We ran PBEsol ΔSCF on r2SCAN+rVV10 geometries on a surface Ti atom (bonded to 5 O, and to O of the adsorbate; 0.9 Å below the adsorbate-free surface's top heavy atom; one of 2 alike) beside intact adsorbed W(CO)6 on bare, unpassivated (101) surface of the anatase polymorph of TiO<sub>2</sub> (coverage 0.86 per nm²) (remark: its lab check passed, but had no case like this; less sure, as electrons probably drifted into a level that the hole pulls down; less sure for a transition metal in a compound) and found that its Ti 2p3/2 binding energy shift relative to the substrate peak is -0.10 eV. We ran r2SCAN ΔSCF on r2SCAN+rVV10 geometries on a surface Ti atom (bonded to H and 5 N; 0.1 Å above the adsorbate-free surface's top heavy atom) beside the adsorbed product of the step BH3 → BH2* + H* on bare TiN(100) (coverage 0.86 per nm²) (remark: its lab check passed, but had no case like this; the product may have lower forms) and found that its Ti 2p3/2 binding energy shift relative to the substrate peak is 0.24 eV, its initial-state part of BE(Ti 2p3/2) − BE(substrate Ti 2p3/2) is 0.16 eV and its screening component of the substrate-referenced titanium 2p3/2 binding-energy shift is 0.08 eV.